## monoclinic ZrO2 (space group P21/c), S on O's site, charge -1, spin 1/2, on the O site with 3 Zr at a mean 2.09 Å, about C1 symmetry
r²SCAN on HSE06 geometries results
integrated spin density summed over all O sites: 0.28 electrons
integrated spin density summed over all S sites: 0.01 electrons
integrated spin density summed over all Zr sites: 0.71 electrons